r²SCAN gives a freestanding 1.12 nm (111) film of RuAl (ruthenium monoaluminide) [Pm-3m] (13-atomic-layer slab, Al termination on both surfaces, 300 K, current ∥ [10-1]) (remark: not checked against measurements) a ratio to the bulk's conductivity (at the same constant relaxation time) of 0.219.